{"formula": "Ni8ZnSi2", "sg": "Immm", "case": "(001) surface, 15.8 Å film", "xc": "LDA", "electronic DOS in a window of about ±0.2 eV centered on the Fermi energy [states/eV per atom]": 0.937}
{"formula": "Al3Si2Y2 (001) surface", "sg": "C2/m", "case": "6.4 Å thick film", "xc": "PBEsol", "electronic DOS in a window of about ±0.2 eV centered on the Fermi energy [states/eV per atom]": 0.359}